A surface O atom (bonded to Si, and to Ga of the adsorbate; 0.3 Å below the adsorbate-free surface's top heavy atom) beside the adsorbed product of the step O-GaEt2* + H2O → O-GaEt(OH)* + C2H6 (earlier: GaEt3 binds at O-H and loses Et as C2H6) on hydroxylated α-cristobalite SiO₂(101) (single silanols, 4.9 OH/nm²) (at a coverage of 0.61/nm²) was studied in r2SCAN on r2SCAN+rVV10 geometries (remark: the product may have lower forms), where its net Bader charge of the oxygen atom in the ground state equals -1.49 e and its atoms-in-molecules (AIM) charge on O with the core vacancy present and its charge counted equals -0.83 e.

The reaction Cl* + H* → HCl(g) (recombinative desorption) at the two atoms of one dimer (Si-Cl and Si-H) on Si(001)-2×1 surface with a single subsurface As atom beneath the reactive site, otherwise clean (2.36 nm² supercell) was studied in HSE06-D3(BJ)//r2SCAN+rVV10 (remark: not checked against measurements; its electronic state is in doubt), where its net reaction energy to the desorbed, separated products equals 2.94 eV.

The reaction [C5H4N]* + Ru(EtCp)2 → EtCp* + [C5H4N]Ru(EtCp)* (Ru(EtCp)2 = bis(ethylcyclopentadienyl)ruthenium) at a full inhibitor layer of pyridine (bound by pyridine → C5H4N* + ½ H2; 4.5 per nm²) on clean TiN(100) surface (1.78 nm² surface unit cell, gas-phase pressure of 10 Pa) was studied in transition-state theory on r2SCAN+rVV10 (remark: not checked against measurements; from a constrained structure, not a true saddle; with estimated vibrations), where its Arrhenius activation energy for reaction from the adsorbed state (250 °C) equals 8.24 eV, its log10(A / s⁻¹) for the reaction from the adsorbed state at 250 °C equals 13.5, its common logarithm of the forward reaction rate coefficient (per second, from the adsorbed state) at 250 °C equals -65.9 and its log10 of the reactive sticking probability at 250 °C equals -78.5.

Within rev-vdW-DF2, Cp adsorbed on Rh(111) precovered with 4.0 CO per nm² (supercell area of 1.01 nm²) is found to have a nearest surface Rh distance from adsorbate C of 2.12 Å and a largest C-C bond length inside the adsorbate of 1.48 Å.

Within r2SCAN+rVV10, the reaction Si-H* + SiMe3(OMe) → Si-SiMe3* + MeOH (ligand exchange on a hydrogen-ended surface) on Si(100)-(2×1):H, one H per surface dimer atom (1.18 nm² supercell) is found to have a d_Si-Si (new bond, final state) of 2.37 Å.

free-standing puckered SnS ML with O at one S site was studied in HSE06 (remark: one charge is never the lowest in HSE06 (negative U); an unsure charge correction; such values missed their lab check), where its (1+/2+) level relative to the valence band maximum equals 0.19 eV, its (1+/2+) level's depth below the conduction band minimum equals 2.04 eV and its vacuum-aligned ε(+2/+1) equals -5.02 eV.

Within HISS + transition-state theory with r2SCAN prefactors, H_i in a-In-Ga-Zn-O (In:Ga:Zn = 2:1:1) (sample #1, 171 atoms) (remark: a learned potential made the glass; the activation energy is too high, to judge by measurements) is found to have an activation energy of diffusion for the defect in the +1 charge state, 100–400 °C of 1.26 eV and a log10 of the pre-exponential factor of the diffusion coefficient in cm²/s, q = +1, from 100 to 400 °C of -0.7.

Within r²SCAN, interstitial H in TaC (space group Fm-3m) (most stable site, H next to 1 C, H taken from H2 gas) (remark: not checked against measurements) is found to have a solution energy E_sol excluding zero-point energy of 2.16 eV and a solution energy E_sol including zero-point energy of 2.31 eV.

The gallium-vacancy pair (Ga_Al–V_O) in α-Al₂O₃ (space group R3̄c) (charge +2, atom: Al with 5 O at 1.78 to 1.93 Å, 2.2 Å from the defect) was studied in PBEsol ΔSCF on r2SCAN geometries (remark: such values missed their lab check, which had only other elements), where its Al 2p XPS chemical shift relative to the defect-free host equals 1.02 eV.

hydrolysis of the Si–O bond in the SiO₂ cluster model Si(OSiH₃)F₂-OSiH₃ by H2O in aqueous solution (3 additional explicit water molecules, pure water, associative mechanism) was studied in ωB97M-V/SMD//B3LYP-D4 (remark: this method missed its lab check), where its electronic energy of the entrance-channel complex relative to the separated-reactant asymptote equals -29.4 kJ mol⁻¹, its electronic energy of transition state 1 (silicon–oxygen bond formation) referenced to the infinitely separated reactants equals -16.8 kJ mol⁻¹, its electronic energy change from the separated reactants to the first intermediate (adduct) equals -33.6 kJ mol⁻¹, its electronic energy of TS2 (H transfer) relative to the separated reactants equals -19.0 kJ mol⁻¹, its E_elec rel. to isolated reactants (2nd intermediate, adduct) equals -32.7 kJ mol⁻¹ and its electronic energy ΔE of the third TS (transfer of H) measured from the isolated reactants equals -13.8 kJ mol⁻¹.

the gas-phase ion-pair formation e⁻ + TeMe(vinyl) → Te(vinyl)⁻ + CH3⁺ + e⁻ was studied in CCSD(T)//ωB97X-D3(BJ) (remark: not checked against measurements), where its thermochemical onset at 0 K equals 10.07 eV.

the surface reaction CHCCHCC_ads → CHCC_ads + CHC_ads at the Al/Ir-terminated (110) surface of IrAl was studied in optB88-vdW//rev-vdW-DF2 (remark: not checked against measurements), where its ΔrE for separately adsorbed species equals 1.01 eV.

the cleavage of the Ge–Ge bond in the Ge cluster model Ge(GeH₃)₂(OH)-GeH₃ by aqueous OH⁻ (3 added explicit waters, c(etchant) = 1 mol/L, along the associative path) was studied in B3LYP-D4/C-PCM (remark: this method missed its lab check; ωB97M-V's barriers for Ge and SiGe are far above those from measured etch rates), where its free energy difference at 25 °C between the two points that fix the ωB97M-V barrier (upper minus lower) equals 90.3 kJ mol⁻¹.

Within rev-vdW-DF2, the splitting of Al(CH₃)₃Br* into Al(CH₃)₂Br* and CH₃* on the Al₃Ta(110) surface with aluminum as the outermost layer is found to have a d(Al–C) at the transition state for the bond being cleaved of 3.40 Å, an abs(ν_imag) at the TS, rigid slab of 42 cm^-1, a q_ads(TS), net Bader charge of -0.80 e and a zero-point energy correction to the forward activation energy of 0.00 eV.

Within transition-state theory on ωB97M(2)//PBE0-D3(BJ), the gas-phase reaction In(NEt2) → InH + EtN=CHMe (remark: not checked against measurements; the saddle lies below the separated products) is found to have a log10 k∞ (s⁻¹) at 200 °C of 0.1, a log10 k∞ (s⁻¹) at 300 °C of 2.6 and a log10 k∞ (s⁻¹) at 400 °C of 4.3.

Within GGA-PBEsol, wurtzite AlN with Zn on 8.33% of the cation sites and Si on 8.33% of the cation sites ((0001) film at -1% biaxial strain, one quasi-random Al40Zn4Si4N48 cell) (remark: not checked against measurements) is found to have a static dielectric tensor component ε11 = ε22 at constant strain (3 ∥ c) of 8.49 and a c-axis static dielectric constant, strain-clamped of 10.02.

Within harmonic transition-state theory on RPBE//rev-vdW-DF2, Mo(acac)2* → Mo(acac)* + acac* on Mo(321) (acac: acetylacetonate) (remark: an earlier saddle may be higher) is found to have a base-10 logarithm of the forward reaction rate constant in s⁻¹ at 200 °C of 13.0, a base-10 logarithm of the forward reaction rate constant in s⁻¹ at 300 °C of 13.1, a base-10 logarithm of the forward reaction rate constant in s⁻¹ at 400 °C of 13.1 and a log10 kb (s⁻¹ per site, unit coverages) at 300 °C of 2.5.

CH₂NH₂* → CH₂NH* + H* on Ni/Si-terminated NiSi(111) was studied in harmonic transition-state theory on rev-vdW-DF2 (remark: this method missed its lab check on barriers), where its base-10 logarithm of the forward reaction rate constant in s⁻¹ at 200 °C equals 7.3, its base-10 logarithm of the forward reaction rate constant in s⁻¹ at 300 °C equals 8.2, its base-10 logarithm of the forward reaction rate constant in s⁻¹ at 400 °C equals 8.9 and its log10 kb (s⁻¹ per site, unit coverages) at 300 °C equals 2.3.

Within r²SCAN, wurtzite-type Al₀.₆₇Sc₀.₃₃N with lanthanum substituted on 4.17% of the cation sites (zero stress, one Al₃₀Sc₁₆La₂N₄₈ SQS supercell, coherent switching path through the planar layered-hexagonal structure) (remark: not checked against measurements) is found to have an energy barrier for polarization reversal of 139.9 meV per formula unit, an energy of the switched state referenced to the as-built state, dopants staying on the same sites of 5.8 meV per formula unit and a ferroelectric polarization Ps along c, half of the total reversal 2P_s of 108.0 μC/cm2.

Within r2SCAN ΔSCF, the silicon-carbon pair (Si_C–Cᵢ) in 4H-SiC (space group P6₃mc) (4H polytype, charge 0, on the C site with 4 Si at 1.89 Å, atom: C with 1 C at 1.49 Å and 3 Si at 1.77 to 1.86 Å, part of the defect) (remark: such values missed their lab check) is found to have an initial-state component of the C 1s XPS chemical shift, referenced to the mean of all carbon sites in the defect-free crystal of -0.24 eV.

An O atom (bonded to 2 In and 2 Zn at 1.98 to 2.38 Å) in amorphous In-Zn oxide (In:Zn = 1:1) (defect-free, quenched sample 3) was studied in HSE06 on r2SCAN geometries (remark: such values missed their lab check; a learned potential made the glass), where its oxygen-17 quadrupolar coupling C_Q equals 1.68 MHz.

a free-standing α-PbO₂-type (Pbcn) SnO₂(100) slab with 8 cation layers (orientation given in the axes of a 4.7 × 5.7 × 5.2 Å cell, both faces clean) was studied in PBEsol on r2SCAN+rVV10 geometries (remark: not checked against measurements), where its surface energy γ (mean of both faces) equals 1.72 J/m², its energy with the rutile-structured bulk (P42/mnm) taken as zero equals 445.4 meV per cation, its bulk transformation energy from rutile (P42/mnm) to the polymorph from which the slab was cut equals 42.4 meV per cation and its absolute value of the vacuum-level discontinuity across the film equals 0.00 eV.

Within r2SCAN+rVV10, Ni single atom + 2 V_Se2 (adjacent columns) in free-standing 1H-WSe₂ monolayer (remark: this method missed its lab check) is found to have a depth of the deepest binding site below the free-atom energy (positive if bound) of 4.37 eV, an energy at the penetration transition state, referenced to the free atom of -3.33 eV, a most favorable site energy measured from bulk nickel of 0.48 eV, a transition-state energy for passing through the sheet, relative to bulk Ni of 1.52 eV, an energy relative to an adatom on the pristine sheet at its deepest site of -1.78 eV and an energy change from an adatom on the pristine sheet to the transition state for crossing the sheet of -0.74 eV.

an interstitial O2 molecule in amorphous InGaZnO4 (cooled at 3 K/ps) (charge -1, as a superoxide ion, with O bonded to Zn at 2.15 Å, and O bonded to Ga at 2.00 Å) was studied in r²SCAN (remark: a learned potential made the glass), where its bond distance R_O–O equals 1.342 Å, its highest harmonic LVM wavenumber of the defect in a rigid host equals 1092 cm^-1 and its mean q_Bader of that O equals -0.43 e.